crystal & system & theory & remark & transition level above valence band of amorphous In3GaZn2O8 (+4/+3) [eV] \\
\hline
N on O's site near the interface of amorphous HfO2 on amorphous In3GaZn2O8 & 6.4 Å into the amorphous In3GaZn2O8 from interface 1 & HISS & one site in one model; a metastable level in HSE06; includes a wider rearrangement of the stack; its depth differs with its charge; the same calculation in HSE06 missed its lab check & 1.91 \\